Calculated properties

formula, symmetry, system, theory, remark, result
GaN, -, "(H_i + P_N) complex, charge +1, Cs symmetry, local vibrational mode: the 6th highest of 6 found about its light atoms, mostly of atoms other than the defect's H, in a phonon gap", DFT (r2SCAN), "its lab check passed, but had no case like this; the structure may be metastable in r2SCAN", isotope shift of the harmonic wavenumber (D in place of the defect's H) -5.3 cm-1; harmonic H/D wavenumber ratio (D in place of the defect's H) 1.013
quartz (SiO2), "P3221, trigonal", "(O_i + Sn_Si) complex, charge +2, C1 symmetry, local vibrational mode: the only one, mainly a stretch of O-O", DFT (r2SCAN), "its lab check passed, but had no case like this", isotope shift of the harmonic wavenumber (¹⁸O in place of ¹⁶O at the defect's O) -41.1 cm-1; isotope shift of the harmonic wavenumber (¹⁸O in place of ¹⁶O at an O 1.23 Å from the defect's O) -40.3 cm-1
monoclinic HfO2, -, "(Si_Hf + In_Hf) complex, charge -1, C1 symmetry, local vibrational mode: the 2nd highest of 2, mainly a stretch of O-Si", DFT (r2SCAN), "its lab check passed, but had no case like this; may lie within the host's longitudinal optical band", isotope shift of the harmonic wavenumber (³⁰Si in place of ²⁸Si at the defect's Si) -6.5 cm-1; isotope shift of the harmonic wavenumber (¹⁸O in place of ¹⁶O at an O 1.66 Å from the defect's Si) -23.8 cm-1
sapphire (Al2O3), -, "(Ga_Al + C_Al) complex, charge +1, C1 symmetry, local vibrational mode: the 2nd highest of 3", DFT (r2SCAN), "its lab check passed, but had no case like this", isotope shift of the harmonic wavenumber (¹³C in place of ¹²C at the defect's C) -40.9 cm-1
rutile SnO2, -, "point defect O_i, charge +1, C1 but nearly C2 symmetry, local vibrational mode: the highest of 2, mainly a stretch of O-O", DFT (r2SCAN), "its lab check passed, but had no case like this", isotope shift of the harmonic wavenumber (¹⁸O in place of ¹⁶O at the defect's O) -32.1 cm-1; isotope shift of the harmonic wavenumber (¹⁸O in place of ¹⁶O at an O 1.33 Å from the defect's O) -32.0 cm-1
beta-Ga2O3, "C2/m, monoclinic", "(O_i + O_i) complex, charge -2, Ci symmetry, local vibrational mode: the only one, mainly a stretch of O-O", DFT (r2SCAN), "its lab check passed, but had no case like this", isotope shift of the harmonic wavenumber (¹⁸O in place of ¹⁶O at both of the defect's O) -57.6 cm-1
Ge, -, "point defect O_Ge, at the measured lattice, charge -2, Cs symmetry, local vibrational mode: the highest of 2, an asymmetric Ge-O-Ge stretch", DFT (r2SCAN), -, isotope shift of the harmonic wavenumber (¹⁸O in place of ¹⁶O at the defect's O) -35.5 cm-1
HfSiO4, I41/amd, "N on O's site next to interstitial H, charge +2, C1 symmetry, local vibrational mode: the highest of 4, mainly a stretch of N-H", DFT (r2SCAN), -, isotope shift of the harmonic wavenumber (D in place of the defect's H) -888.0 cm-1; harmonic H/D wavenumber ratio (D in place of the defect's H) 1.371; isotope shift of the harmonic wavenumber (¹⁵N in place of ¹⁴N at the defect's N) -6.7 cm-1
4H-SiC, -, "(Sc_Si + C_Si) complex, 4H polytype, charge 0, Cs symmetry, local vibrational mode: the highest of 4, mainly a stretch of C-C", DFT (r2SCAN), -, isotope shift of the harmonic wavenumber (¹³C in place of ¹²C at the defect's C) -25.5 cm-1; isotope shift of the harmonic wavenumber (¹³C in place of ¹²C at a C 1.42 Å from the defect's C) -20.7 cm-1
InP, -, "(S_P + C_P) complex, charge 0, Cs symmetry, local vibrational mode: the 2nd highest of 3", DFT (r2SCAN), -, isotope shift of the harmonic wavenumber (¹³C in place of ¹²C at the defect's C) -19.9 cm-1
CuAu-I ordered InGaAs2, P-4m2, "O on As's site, In and Ga in alternate (001) planes (the real alloy is mostly random), charge +1, Cs symmetry, local vibrational mode: the 2nd highest of 2", DFT (r2SCAN), -, isotope shift of the harmonic wavenumber (¹⁸O in place of ¹⁶O at the defect's O) -20.8 cm-1
diamond cubic Si, Fd-3m, "N on Si's site next to interstitial F, charge 0, C1 but nearly Cs symmetry, local vibrational mode: the 3rd highest of 3", DFT (r2SCAN), -, isotope shift of the harmonic wavenumber (¹⁵N in place of ¹⁴N at the defect's N) -17.6 cm-1; isotope shift of the harmonic wavenumber (³⁰Si in place of ²⁸Si at a Si 1.84 Å from the defect's N) -2.5 cm-1
zinc-blende ZnS, F-43m, "S on Zn's site, charge -1, C1 symmetry, local vibrational mode: the only one, mainly a stretch of S-S", DFT (r2SCAN), may depend on the cell's size and k-points, isotope shift of the harmonic wavenumber (³⁴S in place of ³²S at the defect's S) -5.9 cm-1; isotope shift of the harmonic wavenumber (³⁴S in place of ³²S at an S 2.09 Å from the defect's S) -6.7 cm-1
m-ZrO2, -, "(H_i + N_O) complex, charge +2, at a 3-fold site of O, C1 symmetry, local vibrational mode: the 3rd highest of 3, mainly a stretch of O-N", DFT (r2SCAN), "its lab check passed, but had no case like this", isotope shift of the harmonic wavenumber (D in place of the defect's H) -4.7 cm-1; harmonic H/D wavenumber ratio (D in place of the defect's H) 1.005; isotope shift of the harmonic wavenumber (¹⁵N in place of ¹⁴N at the defect's N) -15.0 cm-1; isotope shift of the harmonic wavenumber (¹⁸O in place of ¹⁶O at an O 1.48 Å from the defect's N) -20.4 cm-1
ZnTe, F-43m, "N on Te's site next to interstitial H, charge 0, C3v symmetry, local vibrational mode: the highest of 5, mainly a stretch of N-H", DFT (r2SCAN), -, isotope shift of the harmonic wavenumber (D in place of the defect's H) -903.4 cm-1; harmonic H/D wavenumber ratio (D in place of the defect's H) 1.370; isotope shift of the harmonic wavenumber (¹⁵N in place of ¹⁴N at the defect's N) -7.2 cm-1
MgO, -, "(H_i + H_i) complex, charge 0, C3v symmetry, local vibrational mode: the highest of 4, mainly a stretch of H-H", DFT (r2SCAN), "the structure may be metastable in r2SCAN; the structure changed as it relaxed; rough, as the stretch pulls hard on its neighbours", isotope shift of the harmonic wavenumber (D in place of H at both of the defect's H) -1013.8 cm-1; harmonic H/D wavenumber ratio (D in place of H at both of the defect's H) 1.412
β-Si3N4, -, "(P_Si + B_Si) complex, charge 0, C1 symmetry, local vibrational mode: the 5th highest of 6, in a phonon gap", DFT (r2SCAN), "its lab check passed, but had no case like this; may lie within the host's longitudinal optical band", isotope shift of the harmonic wavenumber (¹⁰B in place of ¹¹B at the defect's B) 9.8 cm-1
ZrHfO4, "Pc, monoclinic", "(H_i + Sc_Hf) complex, polar orthorhombic phase, Hf and Zr in alternate (001) planes, charge +1, C1 symmetry, local vibrational mode: the 3rd highest of 3, a bend or wag of H across its bond to O", DFT (r2SCAN), may lie within the host's longitudinal optical band, isotope shift of the harmonic wavenumber (¹⁸O in place of ¹⁶O at an O 0.98 Å from the defect's H) -2.3 cm-1
GaAs, -, "(H_i + H_i) complex, charge 0, Cs but nearly D2d symmetry, local vibrational mode: the 3rd highest of 4, mainly a rattling of the whole H2 molecule", DFT (r2SCAN), -, isotope shift of the harmonic wavenumber (D in place of H at both of the defect's H) -205.3 cm-1; harmonic H/D wavenumber ratio (D in place of H at both of the defect's H) 1.407
cubic In2O3, -, "point defect N_i, charge +3, C2 symmetry, local vibrational mode: the 2nd highest of 3, an asymmetric O-N-O stretch", DFT (r2SCAN), "its lab check passed, but had no case like this", isotope shift of the harmonic wavenumber (¹⁵N in place of ¹⁴N at the defect's N) -25.4 cm-1
AlN, -, "(H_i + B_Al) complex, charge +1, Cs symmetry, local vibrational mode: the highest of 3, mainly a stretch of N-H", DFT (r2SCAN), -, isotope shift of the harmonic wavenumber (D in place of the defect's H) -960.5 cm-1; harmonic H/D wavenumber ratio (D in place of the defect's H) 1.374; isotope shift of the harmonic wavenumber (¹⁵N in place of ¹⁴N at an N 1.01 Å from the defect's H) -6.7 cm-1